Formula, System, Method, Remark, Initial-state O 1s binding-energy shift (relative to its element's mean in the defect-free film) [eV], Initial-state O 1s binding-energy shift (relative to the same atom without the defect) [eV]
amorphous InGaZnO4 of low density (5.53 g/cm³), "O atom (bonded to 3 In and 1 Zn; to 3 In without the defect; 3.54 Å from the defect) at interstitial H (charge -1; as a hydroxyl; nearest metals Ga at 2.4 Å, In at 2.6 Å, In at 2.7 Å, Ga at 2.7 Å and Ga at 2.9 Å)", r²SCAN, "not checked against measurements; a learned potential made the glass; metals trap two of the electrons, and in HSE06 such forms are almost never as stable as charge +1; without the cell's charged background, about 0.2 eV higher per unit of positive charge; with the core hole its sign may differ", -0.20, -0.12